First-principles data

We ran HSE06 on r2SCAN geometries on an extra Sn atom in porous organosilicate glass (SiCOH) with two methyl groups to three Si (Fermi energy at midgap) (remark: not checked against measurements; the glass is a bond-switching model; a higher charge may be more stable; no lower charge was tried) and found that its most stable charge state is 1 e.